Formula  Symmetry  Case  Functional  Remark  Formation enthalpy [eV]
ceria (CeO2)  Fm-3m  neutral O interstitial, 24-atom cell, Ce-rich  SevenNet-l3i5 (machine-learned potential)  -  7.1
R8 germanium  -  neutral native Ge interstitial (Ge_i), 32-atom simulation cell, with respect to the elemental phases  DFT-LDA  doubtful: it includes the strain energy of another functional's geometry  2.0
WS2 (tungsten disulfide)  No. 194  neutral W vacancy (V_W), S-rich case, periodic cell with 24 atoms  PET-OMAD-S+D3(BJ) (machine-learned potential)  -  3.2
Cu2SO4 (copper(I) sulfate)  No. 70  neutral S on the Cu site (S_Cu), 28-atom simulation cell, with respect to the elemental phases  rVV10  -  1.0
Ti2ZrHfS8  No. 156  neutral H in an interstitial position (H_i), 36-atom simulation cell, with respect to the elemental phases  MACE-MPA-0+D3(BJ) (machine-learned potential)  -  -0.2
KPd2O3  R-3m  neutral Pd vacancy (6-fold site), 24-atom cell, from the pure elements  vdW-DF-C09  doubtful: it includes the strain energy of another functional's geometry  2.9
Sn3Au3CuAg  No. 6  neutral Au vacancy (V_Au) (site 3 of 3), 32-atom simulation cell, with respect to the elemental phases  DFT (PBE)  -  0.9
AlIn4P4As  No. 8  neutral Al on the In site (Al_In) (site 3 of 4), 30-atom simulation cell, with respect to the elemental phases  DFT (PBE)  doubtful: it includes the strain energy of another functional's geometry  -0.9
Li2Sb2Se3S  No. 1  neutral Li on the S site (Li_S), 32-atom simulation cell, with respect to the elemental phases  RPBE  doubtful: it includes the strain energy of another functional's geometry  0.9
LaY3Al8  P-4m2  neutral La-on-Y antisite (next to 12 Al, 2 La and 2 Y), 24-atom cell, from the pure elements  PET-MAD-S 1.6 (machine-learned potential)  -  0.2
GeBiSb3Te7  P3m1  neutral Te vacancy (site 2 of 7), 36-atom cell, from the pure elements  rev-vdW-DF2  doubtful  1.7
TaHfCN  No. 160  neutral Ta vacancy (V_Ta), 28-atom simulation cell, with respect to the elemental phases  DFT-LDA  -  3.3
NbTa3C4  No. 123  neutral Nb vacancy (V_Nb), 32-atom simulation cell, with respect to the elemental phases  DFT (PBE)  -  4.3
Cd8S4Se3Te  No. 6  neutral Te on the Cd site (Te_Cd) (site 3 of 8), 32-atom simulation cell, with respect to the elemental phases  DFT (PBE)  -  2.8
Si5C3  No. 6  neutral C vacancy (V_C) (site 2 of 3), Si-rich case, periodic cell with 32 atoms  LAK  doubtful: it includes the strain energy of another functional's geometry  0.6
ReNa5O6  No. 12  neutral Na vacancy (V_Na) (site 1 of 3), 36-atom simulation cell, with respect to the elemental phases  SevenNet-0 (machine-learned potential)  -  2.6
GaAs (gallium arsenide)  No. 166  neutral Ga vacancy (V_Ga), As-rich case, periodic cell with 28 atoms  DFT (PBEsol)  -  1.8
BaSrNb2O6  P4/mmm  neutral O vacancy (site 2 of 3), 30-atom cell, from the pure elements  DFT (PBE)  doubtful: it includes the strain energy of another functional's geometry  5.8
TiZr3C4  No. 221  neutral C vacancy (V_C) (next to 6 Zr), 32-atom simulation cell, with respect to the elemental phases  DFT (PBEsol)  -  1.2
zinc-blende SiSn  -  neutral Sn vacancy (V_Sn), Sn-rich case, periodic cell with 32 atoms  DFT (PBE)  doubtful: it includes the strain energy of another functional's geometry  2.8
Mo2TaB6  No. 191  neutral Ta vacancy (V_Ta), 36-atom simulation cell, with respect to the elemental phases  DFT (PBEsol)  doubtful  1.3
Rb3CsH4  No. 221  neutral native H interstitial (H_i), 32-atom simulation cell, with respect to the elemental phases  WC  doubtful: it includes the strain energy of another functional's geometry  1.0
WSeTe  No. 187  neutral Te on the Se site (Te_Se) (site 1 of 2), 36-atom simulation cell, with respect to the elemental phases  rev-vdW-DF2  -  0.7
GaB5N5P  No. 156  neutral B vacancy (V_B) (site 1 of 5), 48-atom simulation cell, with respect to the elemental phases  SevenNet-0 (machine-learned potential)  -  -0.2